1. Mg at the Σ7(321)[$\bar{1}$11] symmetric tilt GB in fcc Ir, with 1.21 solute atoms per square nanometre: RPBE (remark: the same calculation in r2SCAN missed its lab check) segregation energy from its most stable site in bulk Ir (negative if bound) (most stable site) -0.20 eV